Calculations on Si-site Mg in beta-Si3N4 with r2SCAN with HSE06 band edges (remark: the host's gap may be too narrow) yield an ε(−1/−2) − Ev of 1.62 eV and an Ec − ε(−1/−2) of 4.15 eV. With G₀W₀@r2SCAN + r2SCAN+rVV10 relaxation energies, we obtain for W-site Ca in 2H-WS2 (No. 194) (remark: a doubtful quasiparticle; not converged with the cell's size; not checked against measurements) an ε(−1/−2) − Ev of 0.89 eV.